Calculated properties

Crystal	Symmetry	System	Functional	Principal ¹³C hyperfine coupling constant of smallest magnitude [MHz]	¹³C hyperfine principal value A2 (intermediate in magnitude) [MHz]	Largest-magnitude principal value of the ¹³C hyperfine tensor [MHz]	Core spin-polarisation contribution to the ¹³C Fermi contact term [MHz]
diamond (carbon)	-	substitutional Cd, charge +1, spin 3/2, about Td symmetry, nucleus: C with 3 C at 1.49 Å and 1 Cd at 1.92 Å, with the most spin, mean of 4 alike	DFT-HSE06	1.17	1.17	54.0	-21.8
3C-silicon carbide	F-43m, cubic	substitutional Co on the Si site, 3C polytype, charge 0, spin 1/2, about Cs symmetry, nucleus: C with 3 Si at 1.86 to 1.90 Å and 1 Co at 1.93 Å, 1.93 Å from the atom with the most spin	DFT-HSE06	-19.4	-27.8	-63.0	16.7